Relaxed structures from a DFT study of Co(iPr-dad)2 adsorbed on Co/Si-terminated CoSi(100) precovered with 2.6 CH3 per nm²

They can include metastable forms and reference structures, such as a clean host or a free molecule. Learned potentials proposed many of the starting structures, and made any amorphous part.

A slab (C20Co65H44N4Si64), relaxed in rev-vdW-DF2 with the first 64 atoms held:
197
Lattice="12.4992 0 0 0 12.4992 0 0 0 30" pbc="T T F"
Co 0 2.219 6
Co 6.25 2.219 6
Co 3.125 5.344 6
Co 9.374 5.344 6
Co 0 8.469 6
Co 6.25 8.469 6
Co 3.125 11.594 6
Co 9.374 11.594 6
Si 0.983 0 6.055
Si 7.232 0 6.055
Si 4.107 3.125 6.055
Si 10.357 3.125 6.055
Si 0.983 6.25 6.055
Si 7.232 6.25 6.055
Si 4.107 9.374 6.055
Si 10.357 9.374 6.055
Si 4.687 0.58 6.874
Si 10.937 0.58 6.874
Co 2.468 1.562 6.929
Co 8.718 1.562 6.929
Si 1.562 3.704 6.874
Si 7.812 3.704 6.874
Co 5.593 4.687 6.929
Co 11.842 4.687 6.929
Si 4.687 6.829 6.874
Si 10.937 6.829 6.874
Co 2.468 7.812 6.929
Co 8.718 7.812 6.929
Si 1.562 9.954 6.874
Si 7.812 9.954 6.874
Co 5.593 10.937 6.929
Co 11.842 10.937 6.929
Co 4.687 2.468 8.21
Co 10.937 2.468 8.21
Co 1.562 5.593 8.21
Co 7.812 5.593 8.21
Co 4.687 8.718 8.21
Co 10.937 8.718 8.21
Co 1.562 11.842 8.21
Co 7.812 11.842 8.21
Si 0.58 1.562 8.264
Si 6.829 1.562 8.264
Si 3.704 4.687 8.264
Si 9.954 4.687 8.264
Si 0.58 7.812 8.264
Si 6.829 7.812 8.264
Si 3.704 10.937 8.264
Si 9.954 10.937 8.264
Co 5.344 0 9.139
Co 11.594 0 9.139
Si 3.125 0.983 9.084
Si 9.374 0.983 9.084
Co 2.219 3.125 9.139
Co 8.469 3.125 9.139
Si 0 4.107 9.084
Si 6.25 4.107 9.084
Co 5.344 6.25 9.139
Co 11.594 6.25 9.139
Si 3.125 7.232 9.084
Si 9.374 7.232 9.084
Co 2.219 9.374 9.139
Co 8.469 9.374 9.139
Si 0 10.357 9.084
Si 6.25 10.357 9.084
Co 0.019 2.224 10.425
Co 6.265 2.217 10.417
Co 3.134 5.346 10.429
Co 9.396 5.344 10.428
Co 0.011 8.471 10.421
Co 6.256 8.47 10.422
Co 3.138 11.588 10.416
Co 9.398 11.598 10.41
Si 0.98 0 10.48
Si 4.112 3.128 10.476
Si 10.358 3.118 10.488
Si 0.992 6.247 10.509
Si 7.235 6.245 10.476
Si 4.11 9.365 10.497
Si 10.352 9.37 10.493
Si 7.244 12.487 10.48
Si 4.704 0.565 11.302
Si 10.956 0.552 11.324
Co 2.478 1.541 11.301
Si 1.583 3.705 11.309
Si 7.84 3.684 11.308
Co 5.599 4.682 11.304
Co 11.863 4.667 11.32
Si 4.676 6.81 11.339
Si 10.952 6.806 11.315
Co 2.477 7.779 11.337
Co 8.736 7.766 11.347
Si 1.571 9.927 11.303
Si 7.829 9.931 11.314
Co 5.615 10.906 11.347
Co 11.84 10.925 11.326
Co 8.746 1.516 11.36
Co 4.713 2.508 12.582
Co 10.961 2.461 12.578
Co 7.846 5.609 12.574
Co 4.706 8.716 12.609
Co 10.965 8.704 12.589
Co 1.604 11.849 12.576
Co 7.865 11.846 12.565
Si 6.822 1.527 12.742
Co 1.638 5.621 12.66
Si 6.801 7.783 12.748
Si 0.587 1.51 12.825
Si 0.596 7.775 12.832
Si 3.723 10.903 12.778
Si 3.732 4.675 12.855
Si 9.947 4.659 12.852
Si 9.963 10.915 12.894
Si 3.215 0.921 13.416
Co 2.207 3.044 13.425
Co 8.433 3.056 13.435
Si 0.092 4.015 13.424
Si 6.348 4.045 13.419
Co 11.591 6.15 13.444
Co 2.21 9.307 13.43
Co 8.45 9.301 13.411
Si 0.081 10.281 13.437
Co 5.324 12.462 13.435
Co 5.362 6.122 13.515
Co 11.644 12.369 13.537
Si 9.514 0.907 13.6
Si 9.459 7.164 13.557
Si 6.361 10.329 13.586
Si 3.261 7.196 13.723
H 8.414 2.685 15.235
C 8.781 7.845 15.235
H 8.382 8.931 15.204
H 5.544 12.349 15.198
C 8.843 1.618 15.265
H 11.274 6.407 15.274
H 2.142 9.317 15.296
C 5.946 11.265 15.256
H 2.535 2.828 15.425
H 4.746 8.893 15.425
C 11.861 0.185 15.504
C 4.989 6.426 15.48
H 5.875 7.054 15.649
H 7.944 7.242 15.614
H 0.854 7.695 15.557
H 8.03 1.01 15.686
H 11.807 1.262 15.728
N 3.697 7.129 15.748
H 5.107 2.331 15.779
H 6.91 11.381 15.773
H 0.354 12.312 15.809
H 11.39 9.028 15.857
H 5.227 10.767 15.912
H 9.678 1.694 15.975
H 5.912 4.503 16.013
H 0.087 5.368 16.014
H 9.578 7.894 15.987
C 5.02 5.133 16.103
H 3.165 10.524 16.137
H 11.091 12.154 16.089
C 11.934 6.235 16.175
C 4.023 8.53 16.18
C 2.835 9.476 16.17
C 2.439 2.836 16.538
C 0.267 7.484 16.465
H 1.601 3.496 16.801
N 3.95 4.734 16.753
C 11.915 8.715 16.773
H 2.207 1.806 16.851
C 4.915 2.403 16.861
H 11.233 6.005 16.996
H 2.201 9.335 17.056
H 0.034 9.562 17.103
H 4.67 1.393 17.222
C 3.743 3.334 17.162
Co 2.754 6.122 17.16
H 5.84 2.723 17.367
N 1.234 7.136 17.51
H 11.156 8.519 17.547
H 5.533 7.873 17.63
C 4.687 8.573 17.56
H 5.072 9.586 17.76
H 3.578 3.342 18.251
H 3.956 8.32 18.341
C 0.882 7.239 18.792
N 2.699 5.862 19.003
H 4.492 4.831 19.137
H 12.475 7.75 19.119
C 1.77 6.585 19.649
C 3.779 5.287 19.838
H 4.966 7.113 19.976
H 2.622 3.466 20.195
C 4.55 6.343 20.637
H 1.747 6.673 20.737
C 3.222 4.194 20.759
H 5.383 5.863 21.174
H 4.046 3.661 21.255
H 3.91 6.836 21.384
H 2.58 4.626 21.541

A slab (C20Co65H44N4Si64, net moment 0.4 μB), relaxed in rev-vdW-DF2 with the first 64 atoms held:
197
Lattice="12.4992 0 0 0 12.4992 0 0 0 30" pbc="T T F"
Co 0 2.219 6
Co 6.25 2.219 6
Co 3.125 5.344 6
Co 9.374 5.344 6
Co 0 8.469 6
Co 6.25 8.469 6
Co 3.125 11.594 6
Co 9.374 11.594 6
Si 0.983 0 6.055
Si 7.232 0 6.055
Si 4.107 3.125 6.055
Si 10.357 3.125 6.055
Si 0.983 6.25 6.055
Si 7.232 6.25 6.055
Si 4.107 9.374 6.055
Si 10.357 9.374 6.055
Si 4.687 0.58 6.874
Si 10.937 0.58 6.874
Co 2.468 1.562 6.929
Co 8.718 1.562 6.929
Si 1.562 3.704 6.874
Si 7.812 3.704 6.874
Co 5.593 4.687 6.929
Co 11.842 4.687 6.929
Si 4.687 6.829 6.874
Si 10.937 6.829 6.874
Co 2.468 7.812 6.929
Co 8.718 7.812 6.929
Si 1.562 9.954 6.874
Si 7.812 9.954 6.874
Co 5.593 10.937 6.929
Co 11.842 10.937 6.929
Co 4.687 2.468 8.21
Co 10.937 2.468 8.21
Co 1.562 5.593 8.21
Co 7.812 5.593 8.21
Co 4.687 8.718 8.21
Co 10.937 8.718 8.21
Co 1.562 11.842 8.21
Co 7.812 11.842 8.21
Si 0.58 1.562 8.264
Si 6.829 1.562 8.264
Si 3.704 4.687 8.264
Si 9.954 4.687 8.264
Si 0.58 7.812 8.264
Si 6.829 7.812 8.264
Si 3.704 10.937 8.264
Si 9.954 10.937 8.264
Co 5.344 0 9.139
Co 11.594 0 9.139
Si 3.125 0.983 9.084
Si 9.374 0.983 9.084
Co 2.219 3.125 9.139
Co 8.469 3.125 9.139
Si 0 4.107 9.084
Si 6.25 4.107 9.084
Co 5.344 6.25 9.139
Co 11.594 6.25 9.139
Si 3.125 7.232 9.084
Si 9.374 7.232 9.084
Co 2.219 9.374 9.139
Co 8.469 9.374 9.139
Si 0 10.357 9.084
Si 6.25 10.357 9.084
Co 0.015 2.228 10.42
Co 6.265 2.216 10.421
Co 3.143 5.345 10.431
Co 9.392 5.346 10.423
Co 0.011 8.471 10.425
Co 6.27 8.472 10.425
Co 3.141 11.59 10.425
Co 9.391 11.592 10.412
Si 4.105 3.116 10.492
Si 10.361 3.135 10.472
Si 0.993 6.246 10.488
Si 7.233 6.249 10.488
Si 4.109 9.366 10.49
Si 10.361 9.377 10.483
Si 0.994 12.496 10.478
Si 7.226 12.489 10.494
Si 4.708 0.553 11.316
Si 10.951 0.57 11.301
Co 8.721 1.534 11.303
Si 1.591 3.693 11.319
Si 7.827 3.688 11.297
Co 5.603 4.663 11.314
Co 11.848 4.698 11.322
Si 4.701 6.803 11.317
Si 10.95 6.818 11.324
Co 8.732 7.783 11.312
Si 1.571 9.931 11.324
Si 7.828 9.931 11.307
Co 11.849 10.941 11.319
Co 2.487 1.527 11.355
Co 2.481 7.775 11.361
Co 5.62 10.884 11.361
Co 4.711 2.476 12.589
Co 10.955 2.49 12.567
Co 1.595 5.616 12.606
Co 7.866 5.604 12.6
Co 4.72 8.703 12.575
Co 10.968 8.728 12.594
Co 7.866 11.833 12.591
Co 1.589 11.865 12.585
Si 0.566 1.52 12.752
Si 9.981 4.662 12.834
Si 0.562 7.755 12.787
Si 3.682 10.907 12.781
Si 9.999 10.916 12.83
Si 6.834 1.522 12.862
Si 3.702 4.664 12.885
Si 6.84 7.812 12.854
Si 9.463 0.917 13.414
Co 8.468 3.048 13.422
Si 0.081 4.04 13.431
Si 6.341 4.022 13.41
Co 5.365 6.16 13.442
Co 8.495 9.31 13.423
Co 5.34 12.419 13.41
Co 2.17 3.058 13.451
Si 9.449 7.179 13.458
Co 2.176 9.311 13.46
Si 0.077 10.325 13.47
Co 11.6 12.414 13.539
Si 3.239 0.921 13.587
Co 11.562 6.136 13.594
Si 3.241 7.173 13.575
Si 6.368 10.287 13.59
H 5.354 12.124 15.205
C 2.659 1.661 15.275
H 2.204 2.721 15.258
C 2.682 7.911 15.275
H 2.201 8.96 15.26
C 5.758 11.041 15.264
H 5.327 6.158 15.379
H 9.498 9.834 15.409
C 11.718 0.341 15.487
H 8.796 3.311 15.492
H 11.821 1.43 15.594
H 11.259 3.604 15.577
H 4.941 10.47 15.728
H 1.891 1.051 15.77
H 7.417 4.875 15.805
H 0.017 5.548 15.795
C 11.533 6.044 15.754
H 1.941 7.277 15.786
H 12.262 8.14 15.772
H 3.547 1.768 15.916
H 6.703 7.23 15.9
H 3.574 8.041 15.905
H 6.615 11.127 15.947
H 0.106 12.349 15.914
H 10.832 0.009 16.049
H 5.293 3.737 16.102
C 11.514 7.428 16.126
C 6.026 6.428 16.226
H 11.961 10.2 16.334
C 9.37 3.107 16.429
N 10.456 5.359 16.352
H 9.595 2.032 16.46
C 10.658 3.91 16.463
C 9.19 9.794 16.476
H 8.268 9.199 16.559
C 6.797 5.182 16.662
H 8.98 10.826 16.799
N 10.524 7.775 16.919
C 5.843 4.036 17.008
H 5.376 6.804 17.034
H 8.72 3.363 17.277
C 10.302 9.171 17.326
C 11.579 10.004 17.348
H 6.388 3.157 17.381
Co 9.384 6.378 17.438
H 11.75 2.502 17.715
C 11.468 3.567 17.721
N 7.736 5.539 17.733
H 12.388 4.169 17.775
H 5.095 4.333 17.759
H 11.377 10.98 17.81
H 12.367 9.5 17.929
H 9.91 9.114 18.354
H 10.865 3.768 18.62
C 7.309 5.568 19.005
H 6.337 5.179 19.31
N 9.267 6.732 19.257
H 11.09 7.698 19.384
C 8.21 6.179 19.876
H 11.468 5.37 20.116
C 10.373 7.25 20.087
H 9.332 9.121 20.527
C 11.098 6.121 20.826
H 8.097 6.19 20.962
C 9.897 8.339 21.055
H 11.956 6.524 21.385
H 10.428 5.622 21.542
H 10.763 8.806 21.546
H 9.249 7.925 21.842

A slab (C20Co65H44N4Si64, net moment 0.1 μB), relaxed in rev-vdW-DF2 with the first 64 atoms held:
197
Lattice="12.4992 0 0 0 12.4992 0 0 0 30" pbc="T T F"
Co 0 2.219 6
Co 6.25 2.219 6
Co 3.125 5.344 6
Co 9.374 5.344 6
Co 0 8.469 6
Co 6.25 8.469 6
Co 3.125 11.594 6
Co 9.374 11.594 6
Si 0.983 0 6.055
Si 7.232 0 6.055
Si 4.107 3.125 6.055
Si 10.357 3.125 6.055
Si 0.983 6.25 6.055
Si 7.232 6.25 6.055
Si 4.107 9.374 6.055
Si 10.357 9.374 6.055
Si 4.687 0.58 6.874
Si 10.937 0.58 6.874
Co 2.468 1.562 6.929
Co 8.718 1.562 6.929
Si 1.562 3.704 6.874
Si 7.812 3.704 6.874
Co 5.593 4.687 6.929
Co 11.842 4.687 6.929
Si 4.687 6.829 6.874
Si 10.937 6.829 6.874
Co 2.468 7.812 6.929
Co 8.718 7.812 6.929
Si 1.562 9.954 6.874
Si 7.812 9.954 6.874
Co 5.593 10.937 6.929
Co 11.842 10.937 6.929
Co 4.687 2.468 8.21
Co 10.937 2.468 8.21
Co 1.562 5.593 8.21
Co 7.812 5.593 8.21
Co 4.687 8.718 8.21
Co 10.937 8.718 8.21
Co 1.562 11.842 8.21
Co 7.812 11.842 8.21
Si 0.58 1.562 8.264
Si 6.829 1.562 8.264
Si 3.704 4.687 8.264
Si 9.954 4.687 8.264
Si 0.58 7.812 8.264
Si 6.829 7.812 8.264
Si 3.704 10.937 8.264
Si 9.954 10.937 8.264
Co 5.344 0 9.139
Co 11.594 0 9.139
Si 3.125 0.983 9.084
Si 9.374 0.983 9.084
Co 2.219 3.125 9.139
Co 8.469 3.125 9.139
Si 0 4.107 9.084
Si 6.25 4.107 9.084
Co 5.344 6.25 9.139
Co 11.594 6.25 9.139
Si 3.125 7.232 9.084
Si 9.374 7.232 9.084
Co 2.219 9.374 9.139
Co 8.469 9.374 9.139
Si 0 10.357 9.084
Si 6.25 10.357 9.084
Co 0.021 2.226 10.42
Co 6.26 2.224 10.421
Co 3.133 5.35 10.432
Co 9.398 5.344 10.427
Co 0.015 8.467 10.427
Co 6.258 8.473 10.414
Co 3.141 11.593 10.408
Co 9.389 11.589 10.422
Si 4.109 3.131 10.481
Si 10.358 3.12 10.49
Si 0.99 6.248 10.518
Si 7.24 6.241 10.474
Si 4.103 9.37 10.482
Si 10.359 9.362 10.496
Si 0.978 12.494 10.486
Si 7.241 12.496 10.478
Si 4.698 0.566 11.308
Si 10.955 0.564 11.301
Co 2.477 1.537 11.3
Si 1.587 3.709 11.305
Si 7.835 3.68 11.318
Co 5.597 4.682 11.317
Co 11.871 4.66 11.318
Si 4.676 6.807 11.331
Si 10.956 6.803 11.318
Co 8.744 7.771 11.348
Si 1.576 9.922 11.311
Si 7.826 9.934 11.312
Co 5.596 10.935 11.307
Co 8.734 1.524 11.354
Co 2.476 7.78 11.35
Co 11.861 10.888 11.352
Co 4.708 2.484 12.584
Co 10.967 2.486 12.585
Co 7.85 5.602 12.573
Co 4.705 8.718 12.577
Co 10.968 8.706 12.6
Co 1.614 11.836 12.57
Co 7.835 11.859 12.582
Co 1.652 5.633 12.674
Si 6.823 7.777 12.713
Si 0.601 1.537 12.848
Si 6.805 1.501 12.763
Si 3.736 10.906 12.823
Si 9.932 10.912 12.793
Si 3.752 4.693 12.884
Si 9.947 4.655 12.858
Si 0.587 7.797 12.864
Si 3.207 0.915 13.426
Co 2.229 3.062 13.406
Si 0.12 4.024 13.425
Si 6.336 4.042 13.441
Co 11.598 6.146 13.429
Co 2.229 9.302 13.437
Si 6.323 10.297 13.446
Co 11.599 12.449 13.381
Co 8.417 3.049 13.452
Co 5.391 6.155 13.504
Co 8.424 9.303 13.452
Si 9.498 0.918 13.575
Si 9.48 7.159 13.568
Si 0.089 10.312 13.564
Co 5.344 12.361 13.556
Si 3.302 7.213 13.745
H 11.721 12.308 15.122
C 8.775 7.811 15.246
H 8.328 8.875 15.247
H 2.023 9.24 15.246
C 12.033 11.187 15.209
C 8.906 1.627 15.271
H 8.467 2.692 15.257
H 4.664 9.182 15.319
C 5.186 6.753 15.422
H 11.463 5.984 15.451
H 5.97 7.519 15.456
H 3.89 2.755 15.611
H 7.971 7.164 15.62
C 5.452 12.425 15.555
H 8.127 1.012 15.742
N 3.834 7.303 15.738
H 0.957 7.4 15.651
H 11.184 10.716 15.72
H 5.572 0.989 15.801
H 9.787 1.719 15.924
H 0.406 11.252 15.877
H 6.32 11.867 15.943
H 6.432 5.053 16.041
H 9.579 7.869 15.987
H 11.44 8.589 15.966
H 2.916 10.614 16.023
H 0.332 5.029 16.142
C 5.459 5.545 16.139
C 4.013 8.752 16.106
C 2.717 9.536 16.091
H 4.545 12.054 16.057
C 12.145 5.864 16.336
H 6.38 2.944 16.512
C 0.412 7.163 16.579
C 3.571 2.836 16.663
H 2.568 3.289 16.686
N 4.513 5.072 16.927
C 11.959 8.312 16.892
H 2.116 9.336 16.991
H 3.515 1.82 17.085
H 11.497 5.611 17.191
Co 3.117 6.252 17.278
H 12.495 9.197 17.26
C 4.718 8.943 17.45
C 5.956 3.099 17.516
C 4.554 3.701 17.459
H 5.634 8.337 17.519
N 1.431 6.955 17.612
H 11.203 8.03 17.641
H 5.003 10.001 17.562
H 5.913 2.115 18.005
H 6.646 3.74 18.088
H 4.049 8.665 18.278
H 4.158 3.761 18.482
C 1.057 6.993 18.893
N 3.123 6.046 19.135
H 0.061 7.307 19.209
H 5.081 5.382 19.291
C 2.055 6.552 19.765
C 4.305 5.744 19.978
H 5.133 7.764 19.956
H 3.527 3.767 20.508
C 4.862 6.986 20.68
H 2.002 6.645 20.851
C 3.99 4.638 20.993
H 5.766 6.716 21.248
H 4.134 7.409 21.388
H 4.915 4.31 21.488
H 3.301 4.996 21.773

A slab (C20Co65H44N4Si64), relaxed in rev-vdW-DF2 with the first 64 atoms held:
197
Lattice="12.4992 0 0 0 12.4992 0 0 0 30" pbc="T T F"
Co 0 2.219 6
Co 6.25 2.219 6
Co 3.125 5.344 6
Co 9.374 5.344 6
Co 0 8.469 6
Co 6.25 8.469 6
Co 3.125 11.594 6
Co 9.374 11.594 6
Si 0.983 0 6.055
Si 7.232 0 6.055
Si 4.107 3.125 6.055
Si 10.357 3.125 6.055
Si 0.983 6.25 6.055
Si 7.232 6.25 6.055
Si 4.107 9.374 6.055
Si 10.357 9.374 6.055
Si 4.687 0.58 6.874
Si 10.937 0.58 6.874
Co 2.468 1.562 6.929
Co 8.718 1.562 6.929
Si 1.562 3.704 6.874
Si 7.812 3.704 6.874
Co 5.593 4.687 6.929
Co 11.842 4.687 6.929
Si 4.687 6.829 6.874
Si 10.937 6.829 6.874
Co 2.468 7.812 6.929
Co 8.718 7.812 6.929
Si 1.562 9.954 6.874
Si 7.812 9.954 6.874
Co 5.593 10.937 6.929
Co 11.842 10.937 6.929
Co 4.687 2.468 8.21
Co 10.937 2.468 8.21
Co 1.562 5.593 8.21
Co 7.812 5.593 8.21
Co 4.687 8.718 8.21
Co 10.937 8.718 8.21
Co 1.562 11.842 8.21
Co 7.812 11.842 8.21
Si 0.58 1.562 8.264
Si 6.829 1.562 8.264
Si 3.704 4.687 8.264
Si 9.954 4.687 8.264
Si 0.58 7.812 8.264
Si 6.829 7.812 8.264
Si 3.704 10.937 8.264
Si 9.954 10.937 8.264
Co 5.344 0 9.139
Co 11.594 0 9.139
Si 3.125 0.983 9.084
Si 9.374 0.983 9.084
Co 2.219 3.125 9.139
Co 8.469 3.125 9.139
Si 0 4.107 9.084
Si 6.25 4.107 9.084
Co 5.344 6.25 9.139
Co 11.594 6.25 9.139
Si 3.125 7.232 9.084
Si 9.374 7.232 9.084
Co 2.219 9.374 9.139
Co 8.469 9.374 9.139
Si 0 10.357 9.084
Si 6.25 10.357 9.084
Co 0.012 2.235 10.418
Co 6.263 2.219 10.417
Co 3.142 5.349 10.43
Co 9.395 5.345 10.427
Co 0.014 8.459 10.423
Co 6.273 8.469 10.422
Co 3.14 11.594 10.423
Co 9.394 11.599 10.417
Si 0.991 0.005 10.479
Si 4.104 3.125 10.488
Si 10.354 3.131 10.499
Si 0.991 6.245 10.49
Si 7.238 6.244 10.489
Si 4.112 9.364 10.484
Si 10.359 9.37 10.476
Si 7.232 12.492 10.482
Si 4.7 0.558 11.31
Si 10.946 0.565 11.29
Si 1.583 3.698 11.323
Si 7.84 3.691 11.309
Co 5.605 4.67 11.312
Co 11.841 4.696 11.341
Si 4.704 6.805 11.317
Si 10.949 6.816 11.329
Co 8.734 7.783 11.316
Si 1.584 9.937 11.31
Si 7.828 9.924 11.306
Co 11.859 10.908 11.286
Co 2.484 1.537 11.35
Co 8.734 1.519 11.361
Co 2.488 7.776 11.358
Co 5.609 10.889 11.351
Co 4.703 2.49 12.582
Co 10.957 2.468 12.595
Co 1.599 5.619 12.606
Co 7.869 5.622 12.605
Co 4.723 8.705 12.57
Co 10.972 8.742 12.584
Co 7.841 11.812 12.558
Co 1.6 11.881 12.581
Si 6.808 1.52 12.756
Si 0.578 1.551 12.777
Si 0.573 7.768 12.771
Si 3.689 10.921 12.772
Si 9.965 10.942 12.831
Si 3.708 4.675 12.885
Si 9.981 4.656 12.894
Si 6.841 7.814 12.851
Co 2.182 3.075 13.448
Co 8.434 3.062 13.426
Si 6.337 4.031 13.411
Co 5.372 6.164 13.445
Co 2.191 9.318 13.445
Co 8.491 9.305 13.437
Si 0.102 10.324 13.408
Co 5.346 12.43 13.414
Co 11.609 12.434 13.375
Si 0.076 4.057 13.456
Si 9.456 7.189 13.464
Si 3.245 0.935 13.588
Si 9.485 0.892 13.564
Co 11.579 6.175 13.595
Si 3.248 7.177 13.578
Si 6.355 10.288 13.576
C 5.703 11.031 15.242
H 5.299 12.116 15.191
C 8.819 1.547 15.25
C 2.634 1.636 15.283
H 8.44 2.629 15.254
H 2.192 2.696 15.264
C 2.704 7.93 15.278
H 2.238 8.983 15.256
H 5.458 6.041 15.381
H 9.071 9.859 15.398
H 7.979 0.948 15.633
H 12.187 8.554 15.558
H 1.842 1.015 15.729
H 10.944 3.716 15.733
H 0.22 6.038 15.671
C 11.683 6.399 15.738
H 4.873 10.455 15.677
H 1.964 7.315 15.809
H 6.69 7.301 15.847
H 7.721 5.048 15.851
H 3.607 8.055 15.894
H 11.497 10.695 15.853
H 9.652 1.56 15.967
H 3.499 1.722 15.958
C 11.541 7.803 16.017
H 6.538 11.106 15.952
H 5.756 3.652 16.19
C 6.123 6.432 16.207
H 0.777 4.306 16.377
N 10.781 5.657 16.513
C 8.932 9.88 16.506
C 11.091 4.233 16.709
C 7.051 5.314 16.688
H 8.128 9.182 16.776
H 8.635 10.906 16.774
N 10.59 8.111 16.867
C 11.344 10.523 16.932
H 5.435 6.751 17.008
C 0.049 4.01 17.145
C 6.249 4.069 17.084
C 10.241 9.502 17.2
H 0.212 2.941 17.348
H 9.114 3.647 17.429
H 12.303 10.214 17.376
H 11.055 11.489 17.372
H 6.898 3.29 17.51
Co 9.576 6.652 17.481
C 10.163 3.597 17.739
H 5.458 4.303 17.812
N 7.922 5.826 17.757
H 10.436 2.539 17.877
H 0.262 4.577 18.067
H 10.032 9.499 18.282
H 10.251 4.106 18.712
C 7.439 5.935 19.006
H 6.464 5.541 19.299
N 9.367 7.142 19.253
H 11.168 8.147 19.366
C 8.292 6.619 19.87
H 11.577 5.807 20.041
C 10.469 7.676 20.073
H 9.407 9.522 20.557
C 11.224 6.543 20.776
H 8.138 6.696 20.948
C 9.993 8.742 21.065
H 12.095 6.94 21.319
H 10.574 6.027 21.499
H 10.861 9.217 21.546
H 9.368 8.31 21.86

A slab (C20Co65H44N4Si64, net moment 0.7 μB), relaxed in rev-vdW-DF2 with the first 64 atoms held:
197
Lattice="12.4992 0 0 0 12.4992 0 0 0 30" pbc="T T F"
Co 0 2.219 6
Co 6.25 2.219 6
Co 3.125 5.344 6
Co 9.374 5.344 6
Co 0 8.469 6
Co 6.25 8.469 6
Co 3.125 11.594 6
Co 9.374 11.594 6
Si 0.983 0 6.055
Si 7.232 0 6.055
Si 4.107 3.125 6.055
Si 10.357 3.125 6.055
Si 0.983 6.25 6.055
Si 7.232 6.25 6.055
Si 4.107 9.374 6.055
Si 10.357 9.374 6.055
Si 4.687 0.58 6.874
Si 10.937 0.58 6.874
Co 2.468 1.562 6.929
Co 8.718 1.562 6.929
Si 1.562 3.704 6.874
Si 7.812 3.704 6.874
Co 5.593 4.687 6.929
Co 11.842 4.687 6.929
Si 4.687 6.829 6.874
Si 10.937 6.829 6.874
Co 2.468 7.812 6.929
Co 8.718 7.812 6.929
Si 1.562 9.954 6.874
Si 7.812 9.954 6.874
Co 5.593 10.937 6.929
Co 11.842 10.937 6.929
Co 4.687 2.468 8.21
Co 10.937 2.468 8.21
Co 1.562 5.593 8.21
Co 7.812 5.593 8.21
Co 4.687 8.718 8.21
Co 10.937 8.718 8.21
Co 1.562 11.842 8.21
Co 7.812 11.842 8.21
Si 0.58 1.562 8.264
Si 6.829 1.562 8.264
Si 3.704 4.687 8.264
Si 9.954 4.687 8.264
Si 0.58 7.812 8.264
Si 6.829 7.812 8.264
Si 3.704 10.937 8.264
Si 9.954 10.937 8.264
Co 5.344 0 9.139
Co 11.594 0 9.139
Si 3.125 0.983 9.084
Si 9.374 0.983 9.084
Co 2.219 3.125 9.139
Co 8.469 3.125 9.139
Si 0 4.107 9.084
Si 6.25 4.107 9.084
Co 5.344 6.25 9.139
Co 11.594 6.25 9.139
Si 3.125 7.232 9.084
Si 9.374 7.232 9.084
Co 2.219 9.374 9.139
Co 8.469 9.374 9.139
Si 0 10.357 9.084
Si 6.25 10.357 9.084
Co 0.016 2.216 10.416
Co 6.26 2.224 10.425
Co 3.134 5.348 10.425
Co 9.39 5.342 10.417
Co 0.01 8.473 10.425
Co 6.266 8.467 10.417
Co 3.142 11.591 10.417
Co 9.383 11.598 10.426
Si 7.235 0.001 10.494
Si 4.11 3.125 10.491
Si 10.356 3.119 10.488
Si 7.231 6.244 10.489
Si 0.985 6.25 10.493
Si 4.107 9.368 10.489
Si 10.359 9.375 10.491
Si 0.982 12.492 10.488
Si 4.689 0.568 11.3
Si 10.961 0.559 11.315
Co 2.481 1.538 11.302
Si 1.56 3.694 11.299
Si 7.837 3.686 11.313
Co 11.855 4.663 11.304
Si 4.712 6.81 11.314
Si 10.936 6.818 11.3
Co 8.729 7.789 11.305
Si 1.589 9.935 11.313
Si 7.81 9.943 11.303
Co 5.606 10.912 11.307
Co 8.742 1.52 11.359
Co 5.617 4.645 11.357
Co 2.492 7.769 11.357
Co 11.867 10.893 11.358
Co 4.726 2.486 12.601
Co 10.978 2.486 12.579
Co 1.598 5.611 12.607
Co 7.853 5.611 12.584
Co 4.73 8.736 12.584
Co 10.974 8.733 12.6
Co 1.605 11.862 12.582
Co 7.849 11.861 12.608
Si 0.594 1.54 12.846
Si 6.829 1.563 12.786
Si 3.7 4.688 12.777
Si 9.972 4.665 12.85
Si 0.578 7.811 12.784
Si 9.95 10.937 12.781
Si 6.846 7.787 12.855
Si 3.722 10.913 12.853
Si 3.217 0.939 13.446
Co 2.208 3.071 13.396
Co 8.477 3.071 13.415
Co 5.348 6.19 13.414
Co 11.582 6.196 13.403
Co 2.227 9.315 13.412
Co 8.457 9.32 13.407
Co 5.333 12.446 13.405
Co 11.602 12.438 13.414
Si 0.084 4.06 13.458
Si 9.463 7.191 13.453
Si 6.338 10.314 13.462
Si 9.513 0.943 13.601
Si 6.383 4.064 13.598
Si 3.257 7.189 13.598
Si 0.136 10.308 13.586
H 8.499 2.808 15.187
H 5.311 5.88 15.203
H 2.228 9.013 15.214
H 11.592 12.106 15.218
C 8.899 1.718 15.255
C 5.726 4.8 15.258
C 2.647 7.937 15.271
C 11.989 11.021 15.258
H 8.072 1.159 15.713
H 4.905 4.214 15.694
H 1.84 7.353 15.738
H 11.159 10.433 15.675
H 1.273 0.99 15.825
H 9.749 1.817 15.949
H 3.512 8.031 15.945
H 6.565 4.887 15.961
H 9.004 5.239 15.974
H 0.333 11.075 15.963
H 0.808 3.234 16.369
H 11.482 5.054 16.444
C 1.729 0.988 16.827
H 9.959 6.491 16.809
H 2.329 0.07 16.919
H 2.423 1.841 16.893
C 9.122 5.787 16.924
C 12.426 3.157 17.009
C 11.449 4.164 17.077
H 8.213 6.387 17.085
H 8.474 11.167 17.17
H 7.813 3.389 17.468
H 10.566 12.385 17.461
H 8.096 0.294 17.799
N 12.178 2.097 17.789
H 0.106 0.074 17.876
C 0.674 1.017 17.928
N 10.465 3.92 17.948
C 8.577 11.836 18.04
C 9.317 4.828 18.096
H 10.653 9.985 18.058
C 8.06 3.994 18.354
C 10.057 12.048 18.377
H 7.206 4.648 18.583
C 10.712 10.745 18.852
H 8.038 11.382 18.886
Co 10.782 2.379 18.981
H 9.509 5.436 19.002
H 11.77 10.899 19.108
H 8.212 3.308 19.202
C 1.324 1.095 19.315
N 10.231 0.641 19.353
H 1.894 2.033 19.411
H 2.018 0.253 19.454
H 10.202 10.344 19.74
H 0.563 1.065 20.106
H 11.615 5.056 20.075
C 9.708 0.491 20.581
N 10.45 2.66 20.817
H 0.302 3.984 20.851
H 9.212 12.072 20.899
C 11.924 4.621 21.036
H 9.165 5.114 21.017
C 9.857 1.611 21.403
C 10.791 3.814 21.662
H 12.222 5.439 21.708
C 9.559 4.68 21.947
H 8.758 4.089 22.413
H 9.557 1.632 22.455
H 11.153 3.412 22.629
H 9.82 5.504 22.628
